{"compound": "CoCl₂ (cobaltous chloride)", "system": "atomically thin sheet", "method": "HSEsol", "ionization energy [eV]": 7.8}